DFT results

Task: estimate the r2SCAN result for manganese on the cadmium site (site 1 of 6) in orthorhombic Cd8S5SeTe2 (Pmm2, no. 25) (1 of 16 replaced).
Answer: net magnetic moment of the simulation cell (spin only) 5 Bohr magnetons and maximum site-projected spin moment 4.375 Bohr magnetons

Q: What does PBEsol give for arsenic on the sulfur site (2-fold site) in rhombohedral SrB2S4 (R-3, no. 148) (1 of 24 replaced)?
A: The net magnetic moment of the simulation cell (spin only) is 1 Bohr magnetons and the maximum site-projected spin moment is 0.193 Bohr magnetons.